We ran PBEsol ΔSCF on r²SCAN geometries on a Hf atom (bonded to 6 O at 1.98 to 2.29 Å; bonded to the added O; 3.0 Å into the monoclinic HfO2(010) from the electrode's outer plane) at interstitial O (2.0 Å into the monoclinic HfO2(010) from the electrode's outer plane) in a stack of monoclinic HfO2(010) sandwiched between TiN(001) electrodes with an excess of 3.7 O atoms/nm² (remark: atoms' shifts narrowly missed their lab check; one small model of the interface; includes a wider rearrangement of the stack; the shift's zero is unsure by a few tenths of an eV; the frozen core made Hf's shifts 21% too large in test molecules) and found that its core-level Hf 4f binding-energy shift (relative to the mean line 3 to 5.5 Å from the metal in the monoclinic HfO2(010) without the defect) is -0.32 eV, its initial-state part of the Hf 4f shift (relative to the mean line 3 to 5.5 Å from the metal in the monoclinic HfO2(010) without the defect) is -0.16 eV and its final-state (screening) part of the Hf 4f shift (relative to the mean line 3 to 5.5 Å from the metal in the monoclinic HfO2(010) without the defect) is -0.16 eV.
We ran r²SCAN+rVV10 on the W/o-Hf0.5Zr0.5O2/W stack in short circuit ((001)-oriented Pca2_1 film, (110)-oriented metal) (8 cation planes thick, ordered alloy, bcc W strained to fit the film, abrupt single-domain model, polarization counted from cubic fluorite, with Al in place of all the outermost cations and 1/2 O removed for each outermost cation at its top interface, polarized toward the top interface, at the interface that the polarization points toward) (remark: not checked against measurements; the film reconstructed here) and found that its distance from the film's outermost cations to the electrode's first plane is 2.51 Å, its buckling of the electrode's first plane is 0.32 Å, its Bader charge of the nearer half of the electrode is -0.64 e/nm², its mean Bader charge of the film's outermost O is -1.41 e and its greatest height of the film's O beyond its outermost cations is 1.45 Å.